Formula, Space group, Functional, Remark, Result
In2PCl, Pmn21, MACE-MPA-0 (machine-learned potential), -, formation energy -0.44 eV per atom
hafnium vanadium oxide HfVO4, P21, DFT-LDA, doubtful, net magnetization 0.17 μ_B/atom
MgSc2PbO6, Imm2, DFT (PBEsol), -, mh* (harmonic average over directions) 0.950 m_e
magnesium cadmium zinc oxide MgCdZn2O4, P3m1, DFT (PBE), -, conduction-band effective mass 0.17 m_e